Computed values

HSE06 run on hafnon (HfSiO4), (Si_Hf–Si_Hf) defect complex, charge +3, spin 3/2, about C1 symmetry, nucleus: O with 1 Si at 1.71 Å and 1 Hf at 2.33 Å, 3.05 Å from the atom with the most spin finished: ¹⁷O principal hyperfine coupling constant (smallest in magnitude) = 23.8 MHz, principal component of A(¹⁷O) with the second-largest magnitude = 27.1 MHz, oxygen-17 hyperfine interaction tensor eigenvalue farthest from zero = -103 MHz, core contribution to the ¹⁷O Fermi contact term = 37.1 MHz
r2SCAN run on Al atom dissolved interstitially in amorphous La2Hf2O7, charge +1, mean over cells (remark: a learned potential made the glass; charge or spin leaves the guest in some cells) finished: Bader charge of aluminum (Al) at the saddle point of the diffusion hop = 1.69 e, total magnetic moment at the transition state of migration = 0.0 μB, shortest interatomic distance to Al at the migration transition state = 1.71 Å, network deformation energy of the glass in the activated state of the diffusion hop = 5.13 eV